* Co3RuCu2Al6 in I4mm: r2SCAN enthalpy of formation -0.50 eV per atom
* ordered BeHg0.5Zn0.5Se2 in Cm: r2SCAN+D3(BJ) enthalpy of formation -0.64 eV per atom
* NaLiMnI4 in I-4: PBEsol enthalpy of formation -0.99 eV per atom
* Ba6MgPbO2 in Fm-3m: PBEsol enthalpy of formation -1.23 eV per atom
* UBiTe in P4/nmm: SevenNet-0 (machine-learned potential) enthalpy of formation -0.44 eV per atom
* CoRuAg3Cu3 in P2/m: MACE-MPA-0 (machine-learned potential) enthalpy of formation 0.28 eV per atom
* HgZn2S3 in Imm2: MACE-MPA-0 (machine-learned potential) enthalpy of formation -0.58 eV per atom
* KMgSbBr4Cl2 in C2: r2SCAN enthalpy of formation -1.52 eV per atom